Simulation summary

compound  space group  system  theory  remark  result
amorphous indium zinc oxide with an atomic In:Zn ratio of 1:2  -  Zn atom (bonded to 4 O at 1.92 to 2.19 Å), defect-free, quenched sample 6  HSE06 on r2SCAN geometries  such values missed their lab check; a learned potential made the glass  quadrupole coupling C_Q of ⁶⁷Zn -23.0 MHz
wurtzite ZnO  P63mc  Se on O's site, neutral  HSE06 (partly with r2SCAN force constants) + T-matrix  not checked against measurements  lowest resonant phonon-scattering frequency (sharp or broad, from the scattering phase shifts) 2.3 THz
alpha-aluminum(III) oxide  -  Ta-on-Al substitution (TaAl), charge -3, spin 1/2, about C1 symmetry, nucleus: Ta with 6 O at 2.10 to 2.24 Å, part of the defect and with the most spin  hybrid DFT (HSE06)  transition-metal guests' couplings missed their lab check; this charge is never the stable one; much of the isotropic part may be the PAW potential's error; the PAW potential made test molecules' isotropic parts too large; the orbital term is left out, and may be large; the isotropic part lacks core polarization; in a test radical the isotropic part was over 25% off the all-electron value  principal ¹⁸¹Ta hyperfine value (smallest in size) -130 MHz; principal ¹⁸¹Ta hyperfine value (middle in size) -135 MHz; principal ¹⁸¹Ta hyperfine value (largest in size) -289 MHz
amorphous Hf2Si2O5N2  -  reaction Si-O + H2 → Si-H + H-O of one molecule with one Si-O bond, at one 1.63 Å bond picked for a low product, with the attacked Si bonded to 1 O and 3 N, and the leaving O to 1 Si and 2 Hf at angles of 123° and 126° to the bond  r2SCAN on r2SCAN+rVV10 geometries  not checked against measurements; a learned potential made the glass; the search is unsure in glasses with a metal  energy of the molecule beside the bond before it reacts (relative to the free gas and the empty glass) -0.10 eV
adsorbate-free Pd(111) surface  -  ordered monolayer of the amine C10H6F17N (R-NH2 → RNH2*, R = 1H,1H,2H,2H-perfluorodecyl), 2.54 molecules per nm², 1 per cell  rev-vdW-DF2  not checked against measurements; r2SCAN+rVV10's magnetism here may be an artefact  reaction energy per molecule (from the uncoated surface and the gas, negative if favourable) -1.79 eV; reaction energy per area (from the uncoated surface and the gas, negative if favourable) -4.5 eV/nm²; work function of the uncoated surface 5.57 eV
Co  Fm-3m  free-standing 1.27 nm diameter [110] nanowire, 30 atoms per repeat, 300 K, current along the wire  RPBE on rescaled PBEsol geometries  not checked against measurements  ballistic conductance 20.2 G₀; ballistic conductance per cross-sectional area 1.17 ×10¹⁵ S/m²; ratio to the bulk's ballistic conductance per area 0.733; ratio to the bulk's conductivity (at the same constant relaxation time) 0.788; share of the ballistic conductance in the majority spin channel 43 %
gaseous Hf(CF3)(NMe2)3  -  name: tris(dimethylamido)(trifluoromethyl)hafnium  ωB97M-V//ωB97X-D3(BJ)  not checked against measurements; the ion is at best metastable; a dipole-bound anion wouldn't show in this basis  adiabatic electron affinity -0.19 eV
thermal (plasma-free) ALD of W on W(110), WBr5 + HCOOH chemistry  -  doses: 10 Pa for 2 s then 100 Pa for 10 s, with 5 s purges  a mean-field microkinetic model on rev-vdW-DF2 (worse than guessing on published processes)  this model missed its lab check; saturation is unsure, as dense layers rebuild the surface; no growth of W, with solid W17O47 favoured; that may be false, as this functional puts deposition too far uphill  net W growth per cycle (200 °C) 0.00 atoms/nm²; net W growth per cycle (300 °C) 0.00 atoms/nm²; net W growth per cycle (400 °C) 0.00 atoms/nm²
polar orthorhombic (Pca21) ZrO2 with N on 3.12% of the anion sites and Cl on 3.12% of the anion sites  -  stress-free, Zr32O60N2Cl2 cell  hybrid DFT (HSE06)  not checked against measurements  lattice constant a 5.301 Å; lattice constant b 5.094 Å; lattice constant c 5.114 Å
reactant complex of the gas-phase ligand exchange NbH3Cp2 + AlH3 → NbH4Cp + AlH2Cp  -  singlet  PBE0-D3(BJ)//ωB97X-D3(BJ)  not checked against measurements  enthalpy at 298 K relative to the separated reactants -95.4 kJ/mol
a-InGaZnO4 obtained at a quenching rate of 3 K ps⁻¹  -  O atom (neighbours Ga at 2.11 Å (which has 5 O), In at 2.16 Å (5 O), In at 2.18 Å (5 O), In at 2.20 Å (6 O); 3.09 Å from the defect) at an O vacancy (charge +2; the missing O was bonded to 1 Ga and 2 Zn; nearest metals Zn at 2.1 Å, Ga at 2.1 Å, Zn at 2.9 Å, In at 2.9 Å and Ga at 3.1 Å), 1 eV broadening, energy scale calibrated to ZnO's measured peak  LAK with a full core hole on r2SCAN geometries  not checked against measurements; a learned potential made the glass; includes a lasting rearrangement of the glass  peak cross-section of the O K-edge absorption (1st of 4 peaks) 0.95 Mb; peak cross-section of the O K-edge absorption (2nd of 4 peaks) 0.90 Mb; peak cross-section of the O K-edge absorption (3rd of 4 peaks) 0.41 Mb; peak cross-section of the O K-edge absorption (4th of 4 peaks) 0.35 Mb
CH3C(CH3)NCCH3(ads) → CH3C(CH2)NCCH3(ads) + H(ads) on Al/Cu-terminated θ-CuAl2(101)  -  -  r2SCAN+rVV10//rev-vdW-DF2  not checked against measurements  reaction energy (each species adsorbed separately) -0.23 eV